r²SCAN on r²SCAN+rVV10 geometries gives a surface Ta atom (bonded to H and 10 Ta, and to C of the adsorbate; level with the adsorbate-free surface's top heavy atom; one of 2 alike) beside the adsorbed product of the step GaMe3 → GaMe2* + Me* on clean Ta(110) (coverage 0.81 per nm²) (remark: the product may have lower forms) a Bader charge of Ta (ground state) of 0.17 e, a Bader charge of Ta (with the core hole, counting its charge) of -0.54 e and a range of the initial-state Ta 4f7/2 shifts over the like atoms (highest less lowest) of 0.17 eV.

r²SCAN on r²SCAN+rVV10 geometries gives a surface Ta atom (bonded to H and 3 N, and to O of the adsorbate; level with the adsorbate-free surface's top heavy atom) beside reacted acetic acid (split into C2H3O (on Ta), O (on Ta) and H (on Ta)) on bare θ-TaN(0001), ending in Ta (coverage 1.12 per nm²) (remark: the surface is metastable, as it has a lower form; other products may be lower) a Bader charge of Ta (ground state) of 1.33 e and a Bader charge of Ta (with the core hole, counting its charge) of 0.75 e.